{"compound": "(2×2)-O_hcp/Ru(0001) at θ_O = 0.25", "system": "surface O atom (bonded to Ru, and to W of the adsorbate; 0.9 Å above the adsorbate-free surface's top heavy atom) beside the adsorbed product of the step WF6 → WF5* + F*, coverage 0.99 × 10¹⁴ cm⁻²", "method": "r2SCAN+rVV10", "remark": "the product may have lower forms", "internuclear distance of the oxygen-ruthenium bond [Å]": 2.03, "O–W bond length to the adsorbate [Å]": 1.77}